DFT results

| Compound | Method | Remark | Activation barrier relative to the adsorbed reactant [eV] |
|---|---|---|---|
| the reaction Co(C2H4)* → Co* + C2H4* on Co(0001) | optB88-vdW//rev-vdW-DF2 | the same calculation in rev-vdW-DF2 missed its lab check; the saddle has no imaginary mode on a rigid slab | 0.37 |